crystal & space group & functional & remark & calculated bandgap [eV] \\
\hline
CrGa$_3$ & I4/mmm, #139 & HISS & not the ground state & 0.00 \\
MoRu$_2$Ni & P4/mmm, #123 & HSE12 & - & 0.00 \\